r2SCAN meta-GGA gives Pb4ZnSe3Te2 (R-3m, No. 166) a mean atomic volume of 29.1 Å^3/atom.